When HfO₂:Ca (Pca2₁, 3.12% cation-site substitution, 1.56% of O sites vacant for charge balance) (film orientation (111), biaxial strain -3%, one Hf₃₁CaO₆₃ SQS, switching path: uniform, via Pbcm, oxygen through the cation planes) is calculated with r²SCAN+rVV10, the average relative displacement of anions and cations on polarization reversal is 0.651 Å and the effective charge of an anion over its travel is -2.02 e.
When a Ga atom (bonded to 4 O and 1 H; to 4 O without the defect; 1.73 Å from the defect) at an O vacancy holding two H (charge 0; as two H on metals; the missing O was bonded to 2 Ga and 1 Zn; nearest metals Ga at 1.8 Å, Zn at 1.9 Å, Ga at 2.2 Å, Zn at 3.2 Å and Ga at 3.2 Å) in amorphous Ga-Zn-O with Ga:Zn = 1:1 is calculated with r2SCAN (remark: not checked against measurements; a learned potential made the glass; with the core hole its sign may differ), the Ga 1s binding energy shift in the initial-state approximation, relative to the Ga mean in the pristine film is -0.42 eV and the initial-state Ga 1s core-level binding energy shift relative to the same atom in the defect-free structure is -0.22 eV.
When iron incorporated on the aluminum sublattice in α-Al₂O₃ (R3̄c, rhombohedral) (charge -1, spin 2, about C1 symmetry, nucleus: O with 3 Al at 1.82 to 1.94 Å and 1 Fe at 1.95 Å, 1.95 Å from the atom with the most spin) is calculated with PBEsol on HSE06 geometries, the ¹⁷O isotropic hyperfine coupling constant is -9.14 MHz, the ¹⁷O dipolar hyperfine coupling T (A∥ = a_iso + 2T) is -1.90 MHz, the C_Q(¹⁷O) is 1.91 MHz and the atomic spin population (Voronoi partitioning) is 0.099 electrons.
We ran r2SCAN on an O atom (bonded to 2 In, 1 Ga and 1 Zn; 3.91 Å from the defect) at an O vacancy holding one H (charge +1; as H on metal; the missing O was bonded to 2 Ga and 1 Zn; nearest metals Ga at 1.7 Å, Zn at 1.8 Å, Ga at 2.1 Å, Zn at 3.6 Å and In at 3.6 Å) in a-InGaZnO₄ (cooling rate 3 K/ps) (remark: such values missed their lab check; a learned potential made the glass; includes a lasting rearrangement of the glass) and found that its ¹⁷O C_Q is -2.33 MHz and its asymmetry parameter of the nuclear quadrupole interaction is 0.72.